Calculated properties

When the band of the C-C stretch of CH bonded to two C (mixed with the bend of CH bonded to two C; the highest in wavenumber of 3 such; 2 modes per cell) at the reacting site after the step O-H* + SiPh(OMe)3 → O-SiPh(OMe)2* + MeOH on hydroxylated α-Al2O3(0001) with a bridging OH density of 15.3 nm⁻² (1.4 nm² per periodic cell) is calculated with r2SCAN+rVV10 (remark: the product may have lower forms), the mean length of the stretching bonds is 1.394 Å, the Cartesian force constant between the bond's two atoms (along the bond) is 31.8 eV/Å² and the share of the named motion in the band is 70 %. When substitutional niobium in osmium (Os) in P63/mmc is calculated with optB86b-vdW on r2SCAN geometries (remark: not checked against measurements), the solution energy (against bulk Nb) is -0.58 eV. We ran rev-vdW-DF2 on the Langmuir–Hinshelwood step H2* + O* → OH* + H* on Si-terminated Mo5Si3(110) (remark: DFT didn't follow the whole path) and found that its H-H distance in the transition state (breaking bond) is 1.13 Å, its H-O distance in the transition state (forming bond) is 1.17 Å, its magnitude of the transition state's imaginary frequency (rigid slab) is 992 cm-1, its net Bader charge on the adsorbate in the transition state is -1.22 e and its zero-point correction to the forward barrier is 0.05 eV. When aqueous-phase Si–N bond breaking by HF in silicon nitride modeled by the Si(NH2)2(OH)-NHSiH3 cluster (no extra explicit H2O, [etchant] = 1 M, associative mechanism) is calculated with r2SCAN-D4/SMD//B3LYP-D4 (remark: this method missed its lab check), the Gibbs energy of the product complex relative to the separated reactants (25 °C) is -73.2 kJ/mol. When Cl-doped α-Ga2O3 (space group R-3c), 1.04% Cl on the O sublattice, 6.5×10²⁰ cm⁻³ (periodically doped with neutral impurities, r2SCAN cell parameters from before doping, excluding SOC) is calculated with LAK on r2SCAN geometries (remark: not checked against measurements), the shift of the valence band edge on doping (aligned at the host's cores) is -0.013 eV, the spectral weight kept by the valence band edge is 98 %, the share of the valence band edge on Cl is 0.6 %, the shift of the conduction band edge on doping (aligned at the host's cores) is 0.006 eV, the spectral weight kept by the conduction band edge is 99 % and the share of the conduction band edge on Cl is 0.5 %. We ran r2SCAN+rVV10 on a Cl atom (bonded to Si, and to Mo of the surface; one of 2 alike) of intact adsorbed SiCl2 on adsorbate-free Mo(110) (adsorption density 0.89 nm⁻²) (remark: at best metastable, as a reacted form is lower) and found that its bond length Cl-Si is 2.23 Å, its bond length Cl-Mo (to the surface) is 2.63 Å and its height above the adsorbate-free surface's top heavy atom is 2.7 Å. We ran harmonic transition-state theory on optB88-vdW//rev-vdW-DF2 on the surface reaction Rh(MeNC(Me)NMe)(CO)2(a) → Rh(CH3NC(CH3)NCH2)(CO)2(a) + H(a) on Rh(111) with a preadsorbed B density of 23.5 nm⁻² (1.57 nm² cell, Me-amd: N,N'-dimethylacetamidinate) (remark: the same calculation in rev-vdW-DF2 missed its lab check on clean surfaces' barriers; the layer has a lower arrangement that the search missed; the surface itself rearranges; the search may have missed a lower arrangement of the layer) and found that its log10 of the reaction probability per collision from the gas (300 °C) is 0.0. When a threefold-coordinated Ge atom with one dangling bond and three Ge neighbours, near the interface between GeO2 and Ge(001) (1.5 Å into the Ge from interface 2, total charge 0, reaction: Ge-H + HF → Ge-F + H2) is calculated with r2SCAN + harmonic transition-state theory (remark: one path at one site in one model; only H's modes are counted; no tunnelling; not checked against measurements), the kinetic isotope effect on the reverse rate, hydrogen over deuterium (at 125 °C) is 1.9 and the kinetic isotope effect on the reverse rate, hydrogen over deuterium (at 400 °C) is 1.9. We ran DFT (r2SCAN) on an O atom (bonded to 3 In and 1 Zn; 2.80 Å from the defect) at an O vacancy (charge 0; the missing O was bonded to 3 In; nearest metals In at 1.7 Å, In at 2.1 Å, In at 3.4 Å, In at 3.6 Å and In at 3.8 Å) in amorphous oxide of In and Zn in the atomic ratio 2:1 (remark: not checked against measurements; a learned potential made the glass; it may ionize in a larger cell; with the core hole its sign may differ) and found that its initial-state O 1s binding-energy shift (relative to its element's mean in the defect-free film) is -0.19 eV and its initial-state O 1s binding-energy shift (relative to the same atom without the defect) is -0.07 eV. When initially clean GaAs(110) with 0.7 adsorbed HBr molecules per nm² (1.35 nm² slab cell) is calculated with r2SCAN+rVV10, the mean Bader charge before the modification (surface As bonded to 1 H of the added atoms) is -0.63 e, the mean Bader charge after the modification (surface As bonded to 1 H of the added atoms) is -0.29 e, the mean length of the intact back bonds to Ga before the modification (surface As bonded to 1 H of the added atoms) is 2.435 Å and the mean length of the intact back bonds to Ga after the modification (surface As bonded to 1 H of the added atoms) is 2.472 Å. We ran DFT (r2SCAN) on a Ge vacancy near the interface of Al2O3 on Ge(001) (0.6 Å into the Ge from interface 1, the upper (001) face of Ge against Al2O3, at a site bonded to 2 Ge + 2 O) (remark: one site in one model; shallow levels aren't counted; includes a wider rearrangement of the stack; the carrier is trapped on other atoms nearby; its rebonding leaves an atom further out short of a bond) and found that its stable charge with the Fermi level at the VBM of Ge is -1 e and its stable charge with the Fermi level at the CBM of Ge is -2 e. We ran ωB97X-D3(BJ) on the vapor-phase ligand metathesis of HfF4 with Ga(CH3)3 giving Hf(CH3)F3 and Ga(CH3)2F and found that its Hf-F distance (reacting bond in the first reactant) is 1.90 Å, its Hf-F Mayer bond order (reacting bond in the first reactant) is 0.98, its Hirshfeld charge on the Hf in the first reactant is 1.07 e, its Ga-C distance (reacting bond in the second reactant) is 1.97 Å, its Ga-C Mayer bond order (reacting bond in the second reactant) is 1.03 and its Hirshfeld charge on the Ga in the second reactant is 0.52 e. When the yttrium–copper complex (Y_Hf–Cu_i) in m-hafnium dioxide (charge +1, spin 1/2, about C1 symmetry, nucleus: O with 1 Cu at 1.91 Å and 3 Hf at 2.13 to 2.19 Å, 1.91 Å from the atom with the most spin) is calculated with r2SCAN on HSE06 geometries, the quadrupole coupling eQVzz/h of ¹⁷O is -3.42 MHz and the net spin on the atom (in its Voronoi cell) is 0.106 electrons. When an O atom (bonded to 2 In and 2 Zn; 3.61 Å from the defect) at interstitial H (charge -1; as H on metal; nearest metals Zn at 1.6 Å, Zn at 1.7 Å, In at 3.3 Å, Zn at 3.5 Å and In at 3.6 Å) in amorphous In-Zn oxide (In:Zn = 1:1) is calculated with HSE06 on r2SCAN geometries (remark: such values missed their lab check; a learned potential made the glass; usually not the lowest form at this charge), the quadrupole coupling C_Q of ¹⁷O is -3.26 MHz. We ran DD-RSH-CAM on a barium atom occupying a silicon lattice site in β-trisilicon tetranitride in P63/m and found that its transition level above valence band (+1/0) is 1.25 eV, its transition level below conduction band (+1/0) is 5.63 eV, its transition level above valence band (0/-1) is 1.84 eV and its transition level below conduction band (0/-1) is 5.03 eV. When a single Cu adatom on the Al_0.75Pb_0.25 top layer of Al(111) is calculated with r2SCAN+rVV10 (remark: this method missed its lab check on metal adatoms; the added element's arrangement is assumed; one such structure, met by chance), the adsorption energy from the free atom, once it has entered or rearranged the surface is -4.284 eV. When the Ti_W defect in freestanding single-layer 2H-WSe2 at −2% biaxial strain is calculated with rev-vdW-DF2 (remark: a lower bound, as the guest's own compounds aren't counted; not checked against measurements), the formation energy when neutral (W-rich, with Ti from hcp Ti) is -0.54 eV and the formation energy when neutral (Se-rich, with Ti from hcp Ti) is -1.98 eV. When an O atom (bonded to 3 In and 1 Ga; 2.95 Å from the defect) at an O vacancy with one H 2.5 Å away (charge -1; as H on metal; the missing O was bonded to 3 In and 1 Ga; the metals nearest to the vacant site are Ga at 1.6 Å, In at 2.1 Å, In at 2.2 Å, In at 2.4 Å and In at 3.6 Å) in amorphous phase of In-Ga-Zn-O with 10:1:1 cation stoichiometry is calculated with DFT (r2SCAN) (remark: such values missed their lab check; a learned potential made the glass; the structure isn't a minimum in HSE06; metals trap two of the electrons, and in HSE06 such forms are almost never as stable as charge +1), the quadrupole coupling C_Q of ¹⁷O is -2.06 MHz and the field-gradient asymmetry η is 0.45. We ran DFT (r2SCAN) on a Zn atom (bonded to 4 O; 3.58 Å from the defect) at an O vacancy with one H 2.1 Å away (charge -1; as H on metal; the missing O was bonded to 1 Ga and 2 Zn; the metals nearest to the vacant site are Zn at 1.4 Å, Ga at 1.6 Å, Zn at 2.8 Å, Zn at 3.4 Å and Zn at 3.6 Å) in InGaZnO4 in the amorphous state (remark: not checked against measurements; a learned potential made the glass; metals trap two of the electrons, and in HSE06 such forms are almost never as stable as charge +1; without the cell's charged background, about 0.2 eV higher per unit of positive charge; with the core hole its sign may differ) and found that its initial-state Zn 1s binding-energy shift (relative to its element's mean in the defect-free film) is 0.40 eV and its initial-state Zn 1s binding-energy shift (relative to the same atom without the defect) is -0.05 eV. When the reaction CHCCHCHC* → CCHCHC* + CH* on Pt(111) is calculated with r2SCAN+rVV10//rev-vdW-DF2 (remark: not checked against measurements), the reaction energy (each species adsorbed separately) is -0.67 eV. We ran dielectric-dependent range-separated hybrid r2SCAN on Al substituting for Se in free-standing monolayer InSe and found that its most stable charge with Fermi level in mid gap is 0.00 e, its highest stable charge is 1 e and its lowest stable charge is -1 e. When an interstitial carbon atom in gold (Au) in Fm-3m (C in its ground-state site, adjacent to 4 Au, carbon reference state: diamond) is calculated with r2SCAN+rVV10 on rescaled r2SCAN geometries (remark: the same calculation in r2SCAN missed its lab check on heats of solution), the solution energy (without zero-point energy) is 4.32 eV. When the reaction Ni(tmeda)Cl2(g) + CH3CH2OH(g) → Ni(s) + tmeda(g) + CH3CHO(g) + 2 HCl(g) (tmeda: tetramethylethylenediamine) is calculated with ωB97M(2) with measured sublimation enthalpies (remark: the same calculation in ωB97M-V missed its lab check), the reaction enthalpy at 298 K is 2.19 eV. We ran DFT (r2SCAN) on crystalline ZnSe (F-43m) containing 6.25 N_Se impurities per hundred Se sites (1.4×10²¹ cm⁻³) (regularly spaced neutral dopants, constrained to the pristine r2SCAN cell) (remark: not checked against measurements) and found that its mean linear lattice strain if the cell were freed is -1.316 %, its linear lattice strain per dopant density is -9.58 Å³ and its calculated change in the band gap from the dopants' lattice strain alone is 0.169 eV.